| crystal | space group | system | method | remark | result |
|---|---|---|---|---|---|
| NiAl | Pm-3m | random substitution of aluminum by phosphorus, 11.8 defects per 100 lattice sites, i.e. 24% of the Al sublattice | DFT (PBEsol) | many defects may have changed form on relaxing; not fully relaxed | typical dNN(P–P) 3.34 Å; typical dNN(P→Al) 2.67 Å; typical dNN(P→Ni) 2.23 Å; typical dNN(Al–Al) 2.75 Å; typical dNN(Al→Ni) 2.42 Å; typical dNN(Ni–Ni) 2.63 Å |
| CuAl2 | I4/mcm | random substitution of aluminum by phosphorus, 2.9 defects per 100 lattice sites, i.e. 4% of the Al sublattice | DFT (PBEsol) | - | typical dNN(P–P) 4.92 Å; typical dNN(P→Cu) 2.47 Å; typical dNN(P→Al) 2.51 Å; typical dNN(Cu–Cu) 2.41 Å; typical dNN(Cu→Al) 2.53 Å; typical dNN(Al–Al) 2.70 Å |